Calculated properties

reaction NH3* → NH2* + H* on Ru(0001) precovered with 2.9 tmm per nm², 1.02 nm² cell, tmm: trimethylenemethane by optB88-vdW//rev-vdW-DF2 (remark: the same calculation in rev-vdW-DF2 missed its lab check on clean surfaces' barriers) → activation barrier from the adsorbed reactant 1.09 eV, reverse activation barrier from the separately adsorbed products 1.44 eV, energy of the transition state relative to the gas-phase reactant 0.85 eV, energy of the transition state less that on the clean surface, both relative to the gas 0.75 eV